Simulation summary

Crystal, Space group, Case, Theory, Remark, Work function [eV], observed
Au4Cu intermetallic, #166, "(10-11) facet, 7.6 Å thick film", PBE, -, 5.04, -
tungsten digermanide (001), #139, 4.1 Å thick film, revPBE, -, 4.44, -
titanium mononitride (001), -, 6.4 Å thick film, PBE, -, 2.94, TiN (Fm-3m): work function = 3.74 eV (approximate value)
palladium nickel germanide (PdNiGe2), #31, "(100) facet, 3.5 Å thick film", PBEsol, -, 4.85, -
tungsten vanadium oxide (WVO4), #65, "(010) facet, 13.7 Å thick film", PBE, -, 4.96, -
Sn2SSe (11-20), #166, 6.3 Å thick film, HSE06, "doubtful: the step to a band edge, which was taken from another method's bands, may not hold here", 4.49, -
L12 MnNi3, Pm-3m, "(111) surface, 6.2 Å film", PBE, -, 4.76, -
niobium disilicide, -, "(0001) film, thickness t ≈ 9 Å", r²SCAN, -, 3.98, -
barium aluminum silicide (Ba3Al2Si2), #71, "(010) facet, 12.8 Å thick film", vdW-DF-cx, -, 1.90, -
CoCu3, Pm-3m, "(111) surface, 4.1 Å film", PBE, -, 4.81, -
orthorhombic dinickel silicide (010), -, 5.6 Å thick film, PBEsol, -, 5.03, Ni2Si (Pnma): work function = 4.94 eV
lanthanum palladium germanide (LaPd2Ge2), #139, "(100) facet, 4.3 Å thick film", PBE, -, 3.75, -
MoCrB2, I41md, "(110) surface, 6.4 Å film", WC, doubtful, 4.80, -
niobium tungsten silicide (NbW2Si6), #12, "(001) facet, 9.0 Å thick film", PBE, -, 4.23, -
EuAl4 intermetallic, #139, "(100) facet, 4.3 Å thick film", PBE, -, 3.88, -
Pt2Si, I4/mmm, "(100) surface, 9.8 Å film", r²SCAN, -, 5.23, Pt2Si (I4/mmm): work function = 5.6 eV
niobium mononitride, -, "(10-10) film, thickness ≈ 8 Å, Hf substituted for the outermost Nb", LDA, -, 3.44, -
hafnium titanium silicide (HfTiSi2), #26, "(010) facet, 15.3 Å thick film", PBEsol, -, 3.98, -
elemental bismuth, -, "(11-20) film, thickness ≈ 9 Å, Sn substituted for the outermost Bi", PBEsol, -, 4.30, -
NbZn3 intermetallic, -, "(111) film, thickness t ≈ 9 Å", PBE, -, 4.18, -
Zr2SSe2Te, #6, "sheet, 2 monolayers", LDA, doubtful, 5.49, -
silicon monophosphide, -, "neutral P monovacancy (site 2 of 3) in a sheet, 36-atom host supercell", LAK, doubtful, 5.52, -
AgCuAl2 intermetallic, #187, "(11-20) facet, 8.5 Å thick film", PBEsol, -, 4.19, -
hafnium zirconate, -, "(001) film, approximately 7 Å in thickness, {100}-oriented in the parent tetragonal frame, selenium in place of the outermost oxygen", PBEsol, doubtful, 4.00, -